SevenNet-l3i5 (machine-learned potential) predicts that monoclinic Ta2CdBr6 (C2/m, #12) (remark: doubtful: it includes the strain energy of another functional's geometry) has an energy of formation of -0.7 eV per atom.
PBEsol predicts that orthorhombic WP (-0.75% [010] uniaxial strain) has a density of states within about 0.2 eV of the Fermi level of 0.412 states/eV per atom, an energy relative to the unstrained cell of 0.721 meV/atom and a uniaxial stress, positive in tension of -1.948 GPa.
PBEsol gives rhombohedral EuOH (R-3m, #166) an energy of formation of -1.9 eV per atom.
HSE06+D3 predicts that monoclinic C8H18N2Te4 (C2/m, #12) has a mean distance from the Te site to its first shell of neighbours of 2.034 Å.
PBEsol predicts that cubic LiAu2Al (Fm-3m, #225) has an elastic constant C44 of 65.09 GPa, a Poisson's ratio (Hill average) of 0.343, a longitudinal speed of sound in a polycrystal of 3.738 km/s, a transverse speed of sound in a polycrystal of 1.826 km/s and an elastic Debye temperature of 246.9 K.
PET-OMAD-S (machine-learned potential) gives rhombohedral ordered InAs0.8Sb0.2 (R-3m, #166) a shear modulus (Hill average) of 23.28 GPa, a Young's modulus (Hill average) of 62.03 GPa, an elastic constant C11 of 94.67 GPa, an elastic constant C12 of 40.03 GPa, an elastic constant C13 of 51.72 GPa and an elastic constant C33 of 79.80 GPa.
PBEsol predicts that rhombohedral KCN (R3m, #160) (pressure: 5 GPa) (remark: doubtful) has a hole mass (harmonic mean over directions) of 3.015 m_e.
LDA gives trigonal Pd2AuAgSn4 (P-3m1, #164) a density of states within about 0.2 eV of the Fermi level of 0.378 states/eV per atom.